RhPd4Ni4 in #139, (110) surface plane, 11.2 Å film / DFT-r2SCAN / near-Fermi-level density of states (DOS, window half-width ≈ 0.2 eV): 1.004 states/eV per atom / spin polarization around the Fermi energy: -64.92 % / largest local spin magnetic moment μ_spin: 1.090 Bohr magnetons
Sc2PdCu in #123, neutral vacancy on the Sc sublattice, 32-atom cell, from the pure elements / DFT-HSE06 (remark: doubtful: it includes the strain energy of another functional's geometry) / formation energy E_f: 2.35 eV
W3Se2S3Te in Cm / HSE06+D3(BJ) / calculated electronic band gap: 1.42 eV
Ca2Al2SiGeO8F2 in #5 / SevenNet-l3i5 (machine-learned potential) / bulk elastic modulus: 114 GPa
Hf3ZrTiSe9Cl, sheet, far pair / DFT-r2SCAN (remark: doubtful: it includes the strain energy of another functional's geometry) / pair association energy (negative favors association): 0.152 eV
Y6Ge2BiTe3 in #12, neutral Bi-on-Te antisite (site 1 of 2), 36-atom cell / BEEF-vdW / near-Fermi-level density of states (DOS, window half-width ≈ 0.4 eV): 0.216 states/eV per atom
TaRhCuGa in #216, neutral Ta-on-Ga antisite, 32-atom cell / DFT-HSE06 / calculated energy gap between occupied and unoccupied states: 0.000 eV
Sb4SeTe5 in #160 / PET-MAD-S 1.6+D3(BJ) (machine-learned potential) / bulk elastic modulus: 34 GPa
Cr2As in #129, (001) surface plane, 18.7 Å film / TASK (remark: doubtful) / near-Fermi-level density of states (DOS, window half-width ≈ 0.2 eV): 0.682 states/eV per atom / spin polarization around the Fermi energy: 51.60 % / largest local spin magnetic moment μ_spin: 3.615 Bohr magnetons
YTi2Ir2 in #139, (100) surface plane, 4.2 Å film / DFT-HSE06 / calculated electronic band gap: 0.00 eV
α-titanium(III) chloride in #148 / rev-vdW-DF2 / calculated electronic band gap: 0.00 eV
PtCu4 in #139, (110) surface plane, 7.7 Å film / DFT-HSE06 (remark: doubtful: it includes the strain energy of another functional's geometry) / surface energy γ: 1.56 J/m2